Computed values

| crystal | case | functional | remark | result |
|---|---|---|---|---|
| Si vacancy near the interface of HfO2/SiO2 on Si0.75Ge0.25(001) strained to Si | 7.3 Å into the Si0.75Ge0.25 from interface 1, the upper (001) face of Si0.75Ge0.25 against SiO2, at a site bonded to 2 Ge + 2 Si | HISS | one site in one model; a nearby site is lower; a lower state of another sort isn't counted; not converged with the cell's size; the same calculation in HSE06 missed its lab check | effective electron correlation energy, U_eff, of the defect in charge state +1 0.34 eV; effective electron correlation energy, U_eff, of the defect in charge state 0 0.63 eV |
| formation of the H⁺ fragment ion from gaseous PH2(SiH3)⁺ by neutral loss of PH(SiH3) | - | ωB97M-V//ωB97X-D3(BJ) | not checked against measurements | dissociation energy (T = 0 K) 7.93 eV |
| gaseous MnOF2⁻ | quintet, anion of: difluorooxomanganese | ωB97X-D3(BJ) | - | distance between Mn and O 1.687 Å; centre-to-ligand Mn–F distance 1.855 Å; F–Mn–F interatomic angle 101 degrees; smallest angle between Mn–F and Mn–O bonds at the same Mn atom 129 degrees; ∠(F–Mn–O)_max 130 degrees |
| amorphous SiO2 with a methylated surface, used as a model of SiOCH, having 2.8 Si-CH3 and 1.4 OH per square nanometer | reaction [C3H8Si]H* + RuO4 → [C3H8Si]ORuO2(OH)* at a full inhibitor layer of (dimethylamino)trimethylsilane (bound by SiMe3(NMe2) + H* → SiC3H9* + C2H7N; 0.7 per nm²), 1.45 nm² cell, gas at 10 Pa | transition-state theory on optB88-vdW//r2SCAN+rVV10 | not checked against measurements; an unconfirmed saddle; one patch of a glass that a learned potential made; the slab may have a lower form; with estimated vibrations | activation energy of the reaction from the adsorbed state, from the local Arrhenius slope at 250 °C 1.30 eV; common logarithm of the forward reaction rate coefficient (per second, from the adsorbed state) at 250 °C -0.8; log10 of the reverse rate constant in s⁻¹ at 250 °C 1.0; log10 of the one-way (forward) rate per site in s⁻¹ at 250 °C, with no reverse reaction -6.3 |
| underdense amorphous InGaZnO4 of density 5.24 g/cm³ | O atom (of those within 4 Å) whose 1s level changes most at interstitial H (charge -1) | r2SCAN | such values missed their lab check; a learned potential made the glass; some sites aren't minima in HSE06; some sites include a lasting rearrangement of the glass; most sites probably have a lower form | mean absolute ¹⁷O NQCC (C_Q) of 32 oxygen sites 3.98 MHz; ¹⁷O NMR quadrupolar coupling magnitude abs(C_Q), lowest of 32 sites 1.31 MHz; greatest magnitude of C_Q = e²qQ/h for ¹⁷O among 32 sites 5.69 MHz; variability (1 SD) in the magnitude of the ¹⁷O QCC (C_Q) across 32 sites 1.10 MHz; 4-site mean of the magnitude of C_Q = eQV_zz/h for O-17 bound to 2 Ga and 1 Zn 4.98 MHz; 4-site mean of the magnitude of C_Q = eQV_zz/h for O-17 bound to 1 Ga and 2 Zn 4.00 MHz |
| the aqueous cleavage of the W-O bond of WO2(OH)-OWO2OH (a cluster model of WO3) by Cl⁻ | 3 further explicit waters, etchant at 1 mol/L, a path on which the metal first binds the new group | ωB97M-V/C-PCM//B3LYP-D4 | this method missed its lab check; the change with temperature is unreliable; the metal has fewer neighbors than in many solids, so may react far more easily than its film; the metal may hold too few waters; ωB97M-V's barriers on metals are below measured ones; forms with a further bridge, which can be much lower, were left out | log10 of the Eyring rate constant per bond (s⁻¹) at 80 °C and 1 M etchant 4.8 |
| Si(001)-(2×1):H surface, apart from the reacting sites | reaction Si3H8(g) → SiH(SiH3)2* + H* (dissociative adsorption) at the two atoms of one dimer (bare Ge and bare Ge), 2.36 nm² cell | transition-state theory on HSE06-D3(BJ)//r2SCAN+rVV10 | r2SCAN+rVV10 missed its lab check on barriers | log10(rate/s⁻¹) per free site from the gas at 1 Torr, 400 °C 2.2; log10(rate/s⁻¹) per free site from the gas at 1 Torr, 600 °C 1.9; log10(rate/s⁻¹) per free site from the gas at 1 Torr, 800 °C 1.7; log10(rate/s⁻¹) per free site from the gas at 1 Torr, 1000 °C 1.7; log10 of the rate constant in s⁻¹ from the adsorbed state at 400 °C 8.6; log10 of the rate constant in s⁻¹ from the adsorbed state at 600 °C 9.4 |
| S atom loss from gaseous COS to form CO | - | r2SCAN-D4//ωB97X-D3(BJ) | not checked against measurements | 0 K bond dissociation energy 3.65 eV |
| reaction Ir(MeCp)(chd)(g) + 63/2 H2O2(g) → Ir(s) + 12 CO2(g) + 39 H2O(g) | chd: 1,3-cyclohexadiene | optB88-vdW//rev-vdW-DF2 | this method missed its lab check, putting depositions too far uphill | electronic reaction energy ΔE_r -98.08 eV; reaction free energy ΔG(T = 200 °C, p_i = 1 bar for each gas) -110.71 eV; reaction free energy ΔG(T = 300 °C, p_i = 1 bar for each gas) -113.21 eV; reaction free energy ΔG(T = 400 °C, p_i = 1 bar for each gas) -115.64 eV |
| F on O's site in amorphous In-Zn oxide (In:Zn = 1:1) | at an O site originally bonded to Zn at 1.93 Å, In at 2.11 Å, In at 2.13 Å, In at 2.62 Å, Fermi level at the conduction band minimum, against ½F2 and ½O2 | HSE06 | a learned potential made the glass; not checked against measurements; one site in one model | formation energy in charge state +1 -1.15 eV; formation energy in charge state -1 1.76 eV |
| OSG network (SiCOH) of composition Si22C22O33H66 with as many CH3 groups as silicon atoms | reaction Si-O + HF → Si-F + H-O of one molecule with one Si-O bond, mean over 3 typical bonds | rev-vdW-DF2 on r2SCAN+rVV10 geometries | barely checked against measurements; the glass is a bond-switching model; probably about 0.2 eV too low, to judge by coupled cluster on molecules; at some sites a higher saddle may lie on the way | E(TS) − E(free molecule) − E(empty glass) 0.86 eV; ΔE‡ relative to the molecule's lowest minimum beside the bond 1.20 eV |
| amorphous In-Ga-Zn oxide (In:Ga:Zn = 2:1:3) | In atom (bonded to 6 O; 2.67 Å from the defect) at interstitial H (charge +1; as a hydroxyl; nearest metals Zn at 2.5 Å, In at 2.7 Å, In at 2.7 Å, In at 2.7 Å and Zn at 2.9 Å) | LAK on r2SCAN geometries | such values missed their lab check, which had only other elements; a learned potential made the glass; includes a lasting rearrangement of the glass | ¹¹⁵In nuclear quadrupole coupling constant (C_Q) -377 MHz |
| bare RuAl(110) | Al atom (in CH3AlCl; bonded to C and Cl, and to 2 Ru of the surface) of reacted AlMeCl2 (split into CH3AlCl (on Ru) and Cl (on Al and Ru)), coverage 1.00 per nm² | r2SCAN ΔSCF on r2SCAN+rVV10 geometries | its lab check passed, but had no case like this; its calibration, in a metal, may not carry over; other products may be lower | Al 2p3/2 binding energy (referenced to the Fermi level, calibrated to one measured line) 72.85 eV |
| Co_S defect in a free-standing 2H-WS2 monolayer | - | rev-vdW-DF2 | not checked against measurements | formation energy when neutral (from hcp Co and α-S) 4.23 eV |
| 4-atom Sn cluster on the bare MgO(100) surface | lowest form found, unreacted with the surface | HSE06+D3(BJ)//r2SCAN+rVV10 | the same calculation in r2SCAN+rVV10 missed its lab check; the program warned about an electronic state; the flat form isn't level | energy gain per atom on clustering of isolated adatoms (positive if clustering is favorable) 1.30 eV |
| wurtzite GaN with a Sc cation site fraction of 16.7% and every dopant column along c fully occupied | stress-free, Ga40Sc8N48 cell | r2SCAN | not checked against measurements | open-circuit longitudinal sound velocity along the c axis 7.70 km/s |